Calculated properties

compound, symmetry, system, functional, remark, result
HfO2, Pca2_1, "interstitial oxygen, charge -1, spin 1/2, about C1 symmetry, nucleus: Hf with 7 O at 2.05 to 2.21 Å, 2.07 Å from the atom with the most spin", DD-PBE0 on HSE06 geometries, this charge is never the stable one; the electron may be partly the host's own; the isotropic part lacks core polarization, ¹⁷⁷Hf Fermi contact hyperfine interaction -11.0 MHz; ¹⁷⁷Hf anisotropic hyperfine parameter b (A∥ = a + 2b) -0.43 MHz
"molecular O2 trapped interstitially in an amorphous In/Ga/Zn oxide, In:Ga:Zn = 5:1:3", -, "site bordering a void, geometry at charge 0: spin-triplet O2, one O without metal bonds, the other with d(O–In) = 2.59 Å", HSE06, "a learned potential made the glass; not checked against measurements, and a related check on crystals missed; one site in one model", U_eff 0.58 eV
"aluminum and tungsten co-doped tetragonal-phase ZrO2 (P42/nmc), at 6.25% and 3.12% of cation sites, respectively", -, "zero external stress, random alloy modelled by one Zr29Al2WO64 SQS", PBEsol, "not checked against measurements; the tetragonal cell is distorted, and is tetragonal only on average", tr(ε_∞)/3 5.44
gaseous HfBr3, -, name: hafnium tribromide, B2GP-PLYP-D3(BJ)//ωB97X-D3(BJ), not checked against measurements, vertical ionization energy 7.73 eV; IP_ad 7.51 eV; electron affinity at the fixed neutral geometry 1.33 eV; adiabatic electron affinity (EA_a) 1.36 eV; VDE (anion) 1.45 eV